Within r2SCAN with half a core hole, an O atom (neighbours In at 2.07 Å (which has 5 O), In at 2.19 Å (5 O), In at 2.19 Å (6 O)) in amorphous In-Ga-Zn oxide (In:Ga:Zn = 10:1:1) (defect-free, quenched sample 5, 1 eV broadening, energy scale calibrated to ZnO's measured peak) (remark: such values missed their lab check; a learned potential made the glass) is found to have an E_onset (O K-edge, σ = 0.25 Mb) of 530.99 eV, an E_centroid (O K-edge XAS, 528–548 eV) of 538.06 eV, a photon energy of the 1st of 4 absorption maxima at the oxygen K edge of 532.9 eV, an energy position of oxygen K-edge XANES peak 2 of 4 of 535.6 eV, an O K-edge absorption peak energy (3rd of 4 peaks) of 538.7 eV and an O K-edge XAS peak position (4th of 4 peaks) of 546.0 eV.